Relaxed structures from a DFT study of randomly placed Ar atoms on Co sites in CoSi2 (Fm-3m); 5.8 per 100 lattice sites, or 17% of the Co sites

They can include metastable forms, forms that only their symmetry keeps from distorting, and reference structures, such as a clean host or a free molecule. Many lattices were held, and may come from another functional. Learned potentials proposed many of the starting structures, and made any amorphous part.

A periodic cell (12 Ar, 57 Co and 138 Si atoms), relaxed in PBEsol with the lattice free:
207
Lattice="10.8113 -3.2542 9.2498 2.5165 13.5864 -0.6417 -5.0442 2.0744 14.5424" pbc="T T T"
Si 1.348 4.125 0.689
Si 1.426 6.754 1.075
Si 1.324 9.397 1.207
Si 4.318 11.571 1.424
Co 2.564 5.127 2.512
Co 2.821 10.427 2.611
Co 5.377 7.752 2.798
Ar 0.04 2.506 2.957
Co 2.906 -0.423 3.267
Si 1.334 6.558 3.841
Si 1.381 11.705 3.849
Si 3.981 11.915 3.842
Si 1.414 9.159 3.879
Si 4.017 9.133 3.997
Si 4.004 6.42 4.051
Si 6.678 9.193 4.13
Si 6.687 11.896 4.061
Si 4.065 3.848 4.26
Si 1.624 4.069 4.309
Si 6.691 6.527 4.283
Si 1.673 0.89 4.523
Si 4.169 1.113 4.495
Co 2.486 13.461 4.878
Co 2.628 7.817 5.228
Co -0.022 5.185 5.321
Co 5.204 10.607 5.295
Co 0.197 10.465 5.422
Co 2.73 2.57 5.621
Co 5.316 5.19 5.629
Co 7.934 7.947 5.693
Co 5.424 -0.159 5.932
Co 8.074 2.542 6.019
Si 3.892 12.205 6.268
Si 1.423 12.083 6.377
Si 1.344 6.518 6.558
Si 3.936 9.176 6.592
Si 6.543 12.13 6.577
Si -1.406 3.677 6.688
Si 3.811 6.534 6.693
Si 6.502 9.373 6.679
Si 1.308 3.98 6.83
Si 6.239 6.88 6.794
Si 1.44 9.097 6.775
Si 9.073 9.569 6.795
Si 1.351 1.261 6.932
Si -1.347 1.082 6.952
Si 6.435 3.741 6.958
Si 4.056 1.282 7.148
Si 3.939 3.937 7.07
Si 9.904 7.269 7.086
Si 6.683 1.183 7.342
Si 9.692 3.625 7.291
Si 6.628 -1.484 7.359
Si 9.39 1.111 7.431
Co -0.03 2.654 8.045
Co 0.182 13.11 8.031
Co 7.625 10.733 8.098
Co 2.544 5.431 8.186
Co 4.795 7.804 8.317
Co 2.599 -0.056 8.393
Ar 7.854 5.771 8.446
Co 5.404 2.676 8.632
Ar -0.796 6.593 8.624
Co 2.992 9.737 8.591
Si 3.864 11.875 8.632
Co 7.895 -0.167 8.68
Co 10.809 2.406 8.779
Si 5.421 9.92 8.799
Si 1.499 11.441 8.766
Si 1.226 8.475 9.149
Si 6.368 12.283 9.213
Si -1.523 3.655 9.283
Ar 12.766 9.299 9.293
Si 9.442 9.594 9.26
Si 1.201 4.055 9.426
Co 10.517 7.512 9.424
Si 1.212 1.346 9.486
Si -1.124 1.191 9.562
Si 3.766 4.027 9.584
Si -1.017 11.847 9.653
Si 3.868 1.381 9.8
Si -0.883 9.364 9.889
Si 9.173 -1.525 9.981
Si 6.425 -1.442 10.033
Si 9.435 0.966 10.002
Si 6.496 1.095 10.065
Si 7.08 3.49 10.159
Si 4.698 6.205 10.202
Si 3.557 8.338 10.228
Si 9.464 3.47 10.291
Si 1.866 6.428 10.287
Co 2.215 2.688 10.901
Si 9.379 6.264 10.903
Co 10.314 11.049 10.881
Ar 7.105 8.88 11.05
Ar 2.545 12.974 11.078
Co -2.214 2.411 11.176
Si 6.943 5.689 11.217
Co 4.921 -0.078 11.359
Si -1.42 4.614 11.401
Si 10.53 8.838 11.361
Co -2.097 8.018 11.516
Co 8.132 1.873 11.617
Co 0.806 4.901 11.571
Ar 4.73 10.83 11.625
Co 10.837 4.681 11.695
Si 0.028 2.555 11.772
Ar 1.211 10.543 11.984
Si -0.588 14.556 12.01
Co 3.327 7.131 12.084
Si 3.137 1.033 12.162
Ar 4.798 3.533 12.226
Si 7.095 -0.464 12.333
Si -0.396 6.675 12.299
Si -3.554 3.832 12.471
Si 7.408 3.63 12.79
Si 11.605 10.995 12.82
Si 9.721 3.171 12.959
Si 1.788 3.459 13.03
Si 9.095 10.998 13.082
Si -1.262 12.128 13.17
Si 9.689 5.885 13.325
Si 4.689 -1.075 13.443
Si 1.787 5.888 13.4
Si 9.433 8.315 13.414
Si -1.021 8.723 13.376
Si 8.625 0.923 13.646
Si 6.898 5.963 13.579
Si 2.051 8.349 13.552
Si 2.175 13.482 13.635
Si 4.5 8.373 13.663
Si 4.291 5.911 13.753
Si 6.801 8.34 13.855
Co 0.072 13.761 13.908
Si 2.106 0.168 14.034
Si 3.643 11.579 14.051
Ar 5.751 1.675 14.163
Ar -1.137 4.265 14.197
Co -2.192 10.311 14.338
Si 2.995 2.277 14.638
Co 8.393 4.613 14.571
Co 0.344 7.312 14.57
Si -4.267 3.862 14.742
Co 5.714 12.362 14.705
Co 7.958 -1.033 14.819
Co 8.245 9.67 14.759
Co 2.847 4.502 14.88
Co 3.14 9.696 14.93
Co 0.843 1.578 15.275
Si 8.653 2.559 15.289
Co 5.638 6.909 15.25
Si -2.774 2.201 15.582
Si -1.051 8.65 15.885
Si -0.853 11.178 15.915
Si 9.506 11.157 15.941
Si 9.679 5.945 16.045
Si 1.841 13.873 15.981
Si 9.598 8.463 16.126
Si 6.963 11.046 16.112
Si 1.793 11.098 16.105
Si 1.659 5.915 16.186
Si -0.782 6.062 16.234
Si 1.73 8.432 16.196
Si 4.138 5.726 16.338
Si 7.232 5.745 16.272
Si 4.478 11.078 16.291
Si 4.327 3.226 16.437
Si 6.822 3.453 16.442
Si 4.369 8.437 16.373
Si 7.006 8.411 16.373
Si 6.768 0.066 16.473
Si -0.668 2.83 16.541
Si 1.781 3.174 16.592
Si 4.41 0.149 16.727
Si 1.926 0.216 16.711
Co 7.89 1.709 17.394
Co 3.04 12.559 17.388
Co 0.349 4.588 17.574
Co 3.039 7.146 17.747
Co 8.441 7.09 17.669
Co 5.716 9.788 17.671
Co 3.172 1.812 17.913
Co 5.722 -1.204 18.127
Ar 5.833 4.703 18.621
Si 9.668 11.169 18.769
Si 4.297 11.285 18.821
Si 7.001 11.214 18.859
Si 1.643 5.832 18.983
Si 1.691 3.236 19.149
Si 4.374 8.65 19.09
Si 7.069 8.62 19.069
Si 6.918 0.345 19.168
Si 4.408 0.33 19.317
Si 1.783 0.455 19.302
Si 4.154 2.9 19.531
Si 4.057 6.31 19.544
Si 7.732 2.792 19.575
Si 7.549 6.33 19.658
Co 5.612 12.71 20.13
Co 8.544 9.849 20.508
Co 5.773 1.832 20.597
Co 5.778 7.361 20.714
Si 6.583 10.906 21.173
Si 4.331 0.597 21.972
Si 7.175 3.271 21.964
Si 7.176 5.904 22.112
Si 7.099 8.445 22.366
